Calculated properties

compound & case & theory & remark & quadrupolar coupling C_Q(²H) [MHz] & EFG asymmetry parameter η \\
\hline
amorphous InGaZnO_x (In/Ga/Zn molar ratio 2/1/1) & H atom (neighbours Ga at 1.63 Å (which has 3 O), In at 2.14 Å (5 O); nearest O at 2.59 and 2.60 Å) at an O vacancy holding one H (charge +1; as H on metal; the missing O was bonded to 1 In and 2 Ga; nearest metals Ga at 1.7 Å, Ga at 2.2 Å, In at 2.3 Å, In at 3.0 Å and Zn at 3.4 Å) & HSE06 on r²SCAN geometries & such values missed their lab check, which had only other elements; a learned potential made the glass & 0.075 & 0.17 \\
amorphous InGaZnO4 of low density (4.75 g/cm³) & H atom (neighbours Zn at 1.82 Å (which has 3 O), Zn at 1.87 Å (3 O), In at 1.97 Å (5 O); nearest O at 2.70 and 2.73 Å) at an O vacancy holding two H (charge 0; as two H on metals; the missing O was bonded to 1 In and 3 Zn; nearest metals Zn at 1.8 Å, In at 1.9 Å, Zn at 2.0 Å, Zn at 3.2 Å and Zn at 3.2 Å) & HSE06 on r²SCAN geometries & such values missed their lab check, which had only other elements; a learned potential made the glass; includes a lasting rearrangement of the glass & -0.042 & 0.78 \\
a-GaZnO (Ga:Zn = 5:1) & H atom (neighbours Ga at 1.58 Å (which has 3 O); nearest O at 2.60 and 2.60 Å) at an O vacancy with one H 2.4 Å away (charge -1; as H on metal; the missing O was bonded to 2 Ga and 1 Zn; the metals nearest to the vacant site are Ga at 1.5 Å, Zn at 1.7 Å, Ga at 2.1 Å, Ga at 2.6 Å and Ga at 2.9 Å) & HSE06 on r²SCAN geometries & such values missed their lab check, which had only other elements; a learned potential made the glass; metals trap two of the electrons & 0.070 & 0.08 \\
amorphous InGaZnO_x (In/Ga/Zn molar ratio 1/1/2) & H atom (of a hydroxyl; nearest O at 0.996 and 1.65 Å; its O has Ga at 1.85 Å (which has 4 O), Zn at 1.97 Å (4 O)) at interstitial H (charge -1; as a hydroxyl; nearest metals Ga at 2.3 Å, Zn at 2.5 Å, Ga at 2.5 Å, Ga at 2.8 Å and Zn at 3.0 Å) & HSE06 on r²SCAN geometries & such values missed their lab check, which had only other elements; a learned potential made the glass; metals trap two of the electrons, and in HSE06 such forms are almost never as stable as charge +1; includes a lasting rearrangement of the glass & 0.199 & 0.11 \\
a-InGaO (In:Ga = 2:1) & H atom (neighbours In at 1.76 Å (which has 5 O), In at 2.43 Å (6 O); nearest O at 2.41 and 2.65 Å) at an O vacancy holding one H (charge -1; as H on metal; the missing O was bonded to 2 In and 1 Ga; nearest metals In at 1.6 Å, Ga at 1.8 Å, In at 2.2 Å, In at 3.5 Å and In at 3.5 Å) & LAK on r²SCAN geometries & such values missed their lab check, which had only other elements; a learned potential made the glass; it may ionize in a larger cell; metals trap two of the electrons, and in HSE06 such forms are almost never as stable as charge +1 & 0.051 & 0.11 \\
amorphous InGaZnO_x (In/Ga/Zn molar ratio 10/1/1) & H atom (neighbours In at 1.86 Å (which has 3 O), In at 2.07 Å (5 O); nearest O at 2.54 and 2.64 Å) at an O vacancy with one H 2.5 Å away (charge -1; as H on metal; the missing O was bonded to 2 In and 1 Ga; the metals nearest to the vacant site are In at 1.4 Å, Ga at 1.6 Å, In at 2.2 Å, In at 3.2 Å and In at 3.5 Å) & HSE06 on r²SCAN geometries & such values missed their lab check, which had only other elements; a learned potential made the glass; metals trap two of the electrons, and in HSE06 such forms are almost never as stable as charge +1 & 0.037 & 0.68 \\
amorphous In-Ga-Zn oxide (In:Ga:Zn = 2:3:1) & H atom (of a hydroxyl; nearest O at 0.971 and 2.44 Å; its O has Ga at 1.89 Å (which has 4 O), Ga at 2.11 Å (5 O)) at interstitial H (charge +1; as a hydroxyl; nearest metals Ga at 2.4 Å, Ga at 2.5 Å, Ga at 3.2 Å, Ga at 3.2 Å and In at 3.5 Å) & r²SCAN & such values missed their lab check, which had only other elements; a learned potential made the glass; includes a lasting rearrangement of the glass & 0.283 & 0.04 \\
amorphous In-Ga-Zn oxide (In:Ga:Zn = 1:4:1) & H atom (neighbours Ga at 1.56 Å (which has 3 O); nearest O at 2.37 and 2.48 Å) at an O vacancy holding two H (charge 0; as two H on metals; the missing O was bonded to 2 Ga and 1 Zn; nearest metals Ga at 1.8 Å, Ga at 2.4 Å, Zn at 2.6 Å, Ga at 3.0 Å and Ga at 3.6 Å) & HSE06 on r²SCAN geometries & such values missed their lab check, which had only other elements; a learned potential made the glass; includes a lasting rearrangement of the glass & 0.074 & 0.14 \\
amorphous In-Ga-Zn oxide (In:Ga:Zn = 1:1:4) & H atom (neighbours In at 1.83 Å (which has 5 O), In at 2.06 Å (4 O), Zn at 2.16 Å (4 O); nearest O at 2.34 and 2.51 Å) at interstitial H (charge -1; as H on metal; nearest metals In at 1.8 Å, In at 2.1 Å, Zn at 2.2 Å, Zn at 2.4 Å and Zn at 3.2 Å) & HSE06 on r²SCAN geometries & such values missed their lab check, which had only other elements; a learned potential made the glass; usually not the lowest form at this charge & 0.038 & 0.68 \\
a-GaZnO (Ga:Zn = 1:1) & H atom (neighbours Ga at 1.59 Å (which has 3 O), Ga at 2.14 Å (2 O); nearest O at 2.64 and 2.78 Å) at an O vacancy holding one H (charge -1; as H on metal; the missing O was bonded to 2 Ga and 1 Zn; nearest metals Ga at 1.8 Å, Ga at 1.8 Å, Zn at 2.4 Å, Zn at 3.0 Å and Zn at 3.3 Å) & LAK on r²SCAN geometries & such values missed their lab check, which had only other elements; a learned potential made the glass; metals trap two of the electrons & 0.081 & 0.04 \\
Ga$_{2}$O$_{3}$ in the amorphous phase & H atom (of a hydroxyl; nearest O at 0.976 and 2.17 Å; its O has Ga at 1.88 Å (which has 4 O), Ga at 1.94 Å (5 O)) at interstitial H (charge +1; as a hydroxyl; nearest metals Ga at 2.4 Å, Ga at 2.5 Å, Ga at 3.0 Å, Ga at 3.1 Å and Ga at 3.2 Å) & r²SCAN & such values missed their lab check, which had only other elements; a learned potential made the glass & 0.263 & 0.09 \\
amorphous In-Ga-Zn oxide (In:Ga:Zn = 1:2:1) & H atom (neighbours Ga at 1.56 Å (which has 3 O), Zn at 2.21 Å (3 O); nearest O at 2.59 and 2.72 Å) at interstitial H (charge -1; as H on metal; nearest metals Ga at 1.6 Å, Zn at 2.2 Å, Zn at 2.6 Å, Ga at 3.1 Å and Ga at 3.2 Å) & r²SCAN & such values missed their lab check, which had only other elements; a learned potential made the glass; usually not the lowest form at this charge; includes a lasting rearrangement of the glass & 0.073 & 0.16 \\